Compound	Case	Functional	Remark	Lowest segregation energy, referenced to a substitutional site in bulk NiSi (negative values favour segregation) [eV]
Al substitution for Ni at the (011) TB in MnP-type NiSi	one solute per 0.66 nm² of boundary area	DFT (PBEsol)	not checked against measurements	-0.67